Simulation summary

DFT (PBE) gives intermetallic Ru₁₁Pt (No. 25) (+1.5% uniaxial strain along [100], other dimensions held) a theoretical bandgap energy of 0.00 eV.